LiCu3Se3 in R-3m; r2SCAN+rVV10; magnetic moment per atom 0.00 Bohr magnetons per atom
Cs2IBr5 in R-3m, No. 166; r2SCAN+rVV10; magnetic moment per atom 0.00 Bohr magnetons per atom
Rb2TlInH4 in Amm2, No. 38; DFT (r2SCAN); magnetic moment per atom 0.00 Bohr magnetons per atom
Na3Li2Au3O4 in P1, No. 1; DFT (r2SCAN); magnetic moment per atom 0.00 Bohr magnetons per atom
Na3(HSO4)(SO4)·H2O in P1; DFT (r2SCAN); magnetic moment per atom 0.00 Bohr magnetons per atom
Ba2Ga3SiH3 in P3m1; DFT (r2SCAN); magnetic moment per atom 0.00 Bohr magnetons per atom
Ra2MnSiO6 in Pmc2_1, No. 26; r2SCAN+U; magnetic moment per atom 0.00 Bohr magnetons per atom
Na2HfI6 in I4/m; r2SCAN+rVV10; magnetic moment per atom 0.00 Bohr magnetons per atom
LiTaN2 in R-3m, No. 166; r2SCAN+rVV10; magnetic moment per atom 0.00 Bohr magnetons per atom
Li2Mn3CuP3 in P4/nmm, No. 129; DFT (r2SCAN); magnetic moment per atom 0.00 Bohr magnetons per atom
LaFeNi4 in Cmmm; DFT (r2SCAN); magnetic moment per atom 0.70 Bohr magnetons per atom
CuFe2CrS5 in P2_1/m, No. 11; DFT (r2SCAN); magnetic moment per atom 0.00 Bohr magnetons per atom
ErAgF4 in P4/mmm; DFT (r2SCAN) (remark: 4f moments left out); magnetic moment per atom 0.00 Bohr magnetons per atom
Y2Hf3Zr2O13 in P1; DFT (PBE); magnetic moment per atom 0.00 Bohr magnetons per atom
Sr3Ni2O5Cl2 in I4/mmm, No. 139; DFT (r2SCAN); magnetic moment per atom 0.00 Bohr magnetons per atom
Cr2MnC in Pnma, No. 62; DFT (PBE); magnetic moment per atom 0.00 Bohr magnetons per atom
Li2BaZnAs2 in C2/m, No. 12; DFT (PBE); magnetic moment per atom 0.00 Bohr magnetons per atom
KMn2F6 in Fm-3m; DFT (r2SCAN); magnetic moment per atom 1.00 Bohr magnetons per atom
Ba2Be4Al2O9 in P3; DFT (r2SCAN); magnetic moment per atom 0.00 Bohr magnetons per atom
Co6Fe3Ge3O16 in P1; DFT (r2SCAN); magnetic moment per atom 0.00 Bohr magnetons per atom
ReFe4Co in P3, No. 143; DFT (r2SCAN); magnetic moment per atom 0.00 Bohr magnetons per atom
Rh2BiTe in P-6m2, No. 187; DFT (r2SCAN); magnetic moment per atom 0.00 Bohr magnetons per atom
Ba3Ti2Os2O12 in Pn-3m, No. 224; DFT (r2SCAN); magnetic moment per atom 0.00 Bohr magnetons per atom
Bi2CuO2Br3 in P4/nmm, No. 129; vdW-DF3-opt2; magnetic moment per atom 0.00 Bohr magnetons per atom